{"compound": "gas-phase reaction PEtCl2 → PCl2 + Et", "method": "PBE0-D3(BJ)", "P-C distance to the leaving ligand in the reactant [Å]": 1.835, "total Wiberg-Mayer bond order to the leaving ligand": 0.96, "relaxed force constant of the bond that breaks [N/m]": 268, "Bader charge on the leaving ligand in the reactant [e]": -0.41, "electronic dissociation energy to unrelaxed fragments [kJ/mol]": 322}